First-principles data

formula  theory  remark  valence band offset E_v(film) − E_v(substrate) [eV]  conduction band offset E_c(film) − E_c(substrate) [eV]
tetragonal AgGaSe₂(101) on a tetragonal MgSiAs₂(101) substrate, fit 2  r²SCAN+rVV10 with dielectric-dependent hybrid r²SCAN band edges  this method missed its lab check  -0.81  -1.19
I-42d CuAlTe2(001) on F-43m CuI(100), fit 2  r²SCAN+rVV10 with dielectric-dependent hybrid r²SCAN band edges  not checked against measurements  0.16  -0.54